Calculated properties

1. H₄GeNBr₃ (space group R3, rhombohedral): r²SCAN+D3(BJ) (remark: doubtful: two programs disagree under rev-vdW-DF2) CBM effective mass 0.58 m_0